First-principles data

r2SCAN run on Nb3B2 in P4/mbm, (210) surface finished: vacuum work function = 4.39 eV [experiment: Nb3B2 (P4/mbm): work function 3.35 eV (extrapolated to 0 K from linear high-temperature dependence)]
r2SCAN run on CsCl-type MnNi, (111) slab finished: vacuum work function = 4.01 eV
r2SCAN run on cubic Cu2MnSn in Fm-3m, (331) slab finished: vacuum work function = 4.21 eV
r2SCAN run on tetragonal KGa3 in I-4m2, (100) slab finished: vacuum work function = 3.25 eV
r2SCAN run on cementite (triiron carbide) in Pnma, (101) slab finished: vacuum work function = 4.24 eV
r2SCAN+rVV10 run on tetragonal CoGa2 in P4/mmm, (111) slab, spin-restricted finished: vacuum work function = 4.85 eV
r2SCAN run on tetragonal Sc3TaH8 in I4/mmm, (112) slab finished: vacuum work function = 3.25 eV
r2SCAN run on YPtSb in F-43m, (100) surface finished: vacuum work function = 3.75 eV
r2SCAN run on antiperovskite MgCo3C, (110) slab finished: vacuum work function = 4.35 eV
r2SCAN run on tetragonal CaZr2Ir2 in I4/mmm, (103) slab finished: vacuum work function = 3.16 eV
r2SCAN run on hexagonal Mn2Co3Si in P6_3/mmc, (10-10) slab finished: vacuum work function = 4.59 eV
r2SCAN run on monoclinic ReRh2Pt2 in C2/m, (101) slab finished: vacuum work function = 4.49 eV
r2SCAN run on orthorhombic dimanganese boride in Fddd, (101) slab finished: vacuum work function = 4.64 eV
r2SCAN run on cubic Ti3Sn in Pm-3m, (111) slab finished: vacuum work function = 4.23 eV
r2SCAN run on tetragonal V5Mn4Os in P4/mmm, (105) slab finished: vacuum work function = 4.55 eV
r2SCAN run on orthorhombic Ho2Th in Immm, (051) slab finished: vacuum work function = 3.36 eV
r2SCAN run on orthorhombic TiCu3 in Pmmn, (001) slab finished: vacuum work function = 4.44 eV
r2SCAN run on Nb3N2 in Immm, (130) surface finished: vacuum work function = 3.11 eV
r2SCAN run on orthorhombic Fe3B in Pnma, (021) surface finished: vacuum work function = 4.43 eV
r2SCAN run on orthorhombic Ca2In in Pnma, (010) slab finished: vacuum work function = 3.21 eV
r2SCAN run on MgO in Pm-3m, (100) surface finished: vacuum work function = 1.95 eV [experiment: MgO (Fm-3m): work function 4.7 eV]
r2SCAN run on ThCo2H6 in P6/mmm, (11-22) surface finished: vacuum work function = 3.65 eV
r2SCAN run on Ba4AsS2 in Cmcm, (001) surface finished: vacuum work function = 2.51 eV
r2SCAN run on monoclinic SrNiPdBi2 in P2_1/m, (10-1) slab, spin-restricted finished: vacuum work function = 3.10 eV
r2SCAN run on monoclinic Ni4GeB in C2/c, (110) slab, spin-restricted finished: vacuum work function = 4.79 eV
r2SCAN run on tetragonal SrIr2GaSi in P4/nmm, (112) slab finished: vacuum work function = 3.72 eV
r2SCAN+rVV10 run on orthorhombic NdTiBi3 in Pbcm, (210) slab finished: vacuum work function = 3.84 eV
r2SCAN run on tetragonal BaMn2Ge2 in I4/mmm, (105) slab finished: vacuum work function = 3.00 eV
r2SCAN run on tetragonal CaGeN in P4/nmm, (111) slab finished: vacuum work function = 3.15 eV
r2SCAN run on monoclinic Pd5Au7 in C2/m, (20-1) slab finished: vacuum work function = 5.23 eV
r2SCAN run on orthorhombic YIrSi in Pnma, (201) slab finished: vacuum work function = 3.57 eV
r2SCAN run on tetragonal BaYTl2 in P4/mmm, (102) slab finished: vacuum work function = 3.08 eV